Sc3Ru3Ge2Si (P-62m), (10-10) surface, 12.0 Å film; vdW-DF2 (remark: doubtful: it includes the strain energy of another functional's geometry); surface formation energy 1.4 J/m²
orthorhombic Sn2InPd8 (Immm, No. 71), (001) slab, 18.2 Å film; N12 (remark: doubtful: it includes the strain energy of another functional's geometry); surface formation energy 1.4 J/m²
tetragonal Cu2NiIr (P4mm, No. 99), (110) slab, 9.2 Å film; GGA-PBEsol; surface formation energy 2.5 J/m²
Cd2Hg2ZnS5 (I-4m2), (100) surface, 6.1 Å film; GGA-PBEsol; surface formation energy 0.4 J/m²
TaW2Mo (F-43m), (110) surface, 4.5 Å film; HISS+SOC (remark: doubtful: it includes the strain energy of another functional's geometry); surface formation energy 3.6 J/m²
trigonal GaIr3Sc2 (P-3m1, No. 164), (10-10) slab, 3.8 Å film; rev-vdW-DF2 (remark: doubtful: it includes the strain energy of another functional's geometry); surface formation energy 2.2 J/m²
monoclinic Mo2TiZr3N6 (C2/m, No. 12), (100) slab, 15.5 Å film; HSE03 (remark: doubtful: it includes the strain energy of another functional's geometry); surface formation energy 2.0 J/m²
tetragonal Co2CsP2 (I4/mmm, No. 139), (100) slab, 7.3 Å film; DFT-LDA (remark: doubtful: it includes the strain energy of another functional's geometry); surface formation energy 1.3 J/m²
CaZn (Pm-3m), (110) surface, 10.2 Å film; SevenNet-0 (machine-learned potential); surface formation energy 0.5 J/m²
hexagonal FeB2 (iron diboride) (P6_3/mmc, No. 194), (10-10) slab, 7.2 Å film; MACE-MPA-0 (machine-learned potential); surface formation energy 2.3 J/m²
rhombohedral Ni3Ge2 (R-3m, No. 166), (0001) slab, 12.2 Å film; HISS (remark: doubtful: it includes the strain energy of another functional's geometry); surface formation energy 1.6 J/m²
tetragonal GaCaBa (P4/nmm, No. 129), (101) slab, 12.9 Å film; MACE-MPA-0 (machine-learned potential); surface formation energy 0.4 J/m²
monoclinic CuLaCaTe3 (P2_1/m, No. 11), (010) slab, 8.6 Å film; TM (remark: doubtful: it includes the strain energy of another functional's geometry); surface formation energy 0.6 J/m²
Cs2Pd3S4 (Fmmm), (110) surface, 10.8 Å film; GGA-PBEsol; surface formation energy 0.8 J/m²
hexagonal CuH (copper hydride) (P6_3mc, No. 186), (11-20) slab, 5.7 Å film; PET-OMAD-S (machine-learned potential); surface formation energy 0.5 J/m²
tetragonal CuAg2SbTe4 (I-42m, No. 121), (100) slab, 9.3 Å film; r²SCAN; surface formation energy 0.4 J/m²
tetragonal Zr2O (P4_2/mnm, No. 136), (001) slab, 6.5 Å film; DFT-LDA (remark: doubtful: it includes the strain energy of another functional's geometry); surface formation energy 2.1 J/m²
hexagonal AlNi3U2 (P6_3/mmc, No. 194), (10-10) slab, 13.4 Å film; SevenNet-0 (machine-learned potential); surface formation energy 1.4 J/m²
orthorhombic Al2Ni3 (Fdd2, No. 43), (100) slab, 6.3 Å film; GGA-PBEsol (remark: doubtful: the cells may differ in a second way, such as a distortion that only some of them made, so their differences needn't come from the stated change); surface formation energy 2.1 J/m²
monoclinic LaN2 (C2/c, No. 15), (010) slab, 6.1 Å film; MACE-MPA-0 (machine-learned potential); surface formation energy 0.9 J/m²
TiTa2W2Mo4 (C2/m), (100) surface, 6.4 Å film; PET-OMAD-S (machine-learned potential); surface formation energy 3.3 J/m²
monoclinic GaZnAgSe3 (Cm, No. 8), (010) slab, 4.0 Å film; HSE; surface formation energy 0.2 J/m²
hexagonal CaZnOS (calcium zinc oxysulfide) (P6_3mc, No. 186), (11-20) slab, 9.3 Å film; HSEsol (remark: doubtful: it includes the strain energy of another functional's geometry); surface formation energy 0.8 J/m²
monoclinic Cd4MgSeTe4 (Cm, No. 8), (010) slab, 9.1 Å film; PET-MAD-S 1.6 (machine-learned potential); surface formation energy 0.3 J/m²